Simulation summary

* EuLiPS4 (I41/acd): r2SCAN average phonon frequency of the Li atoms 332 cm-1, average phonon frequency of the Eu atoms 74 cm-1, average phonon frequency of the P atoms 413 cm-1, average phonon frequency of the S atoms 235 cm-1
* MnCa2As2 (Cmc21): r2SCAN rms atomic displacement of calcium per Cartesian direction at 0 K 0.054 Å, rms atomic displacement of manganese per Cartesian direction at 0 K 0.047 Å, rms atomic displacement of arsenic per Cartesian direction at 0 K 0.043 Å
* Sr2ScF7 (P21/c): r2SCAN position of the strongest infrared absorption band 418 cm-1, intensity of the strongest IR band 341 km/mol, total integrated IR intensity 2865 km/mol, highest longitudinal-optic (LO) polar mode frequency 538 cm-1
* VOCl (Pmmn), T = 300 K: r2SCAN+U+rVV10 phonon thermal conductivity in the a direction inside one 100 nm grain 14 W/(m·K), intragranular κ_lat along the b axis (grain size 100 nm) 12 W/(m·K), lattice thermal conductivity along the c axis within a single 100 nm grain 0.74 W/(m·K)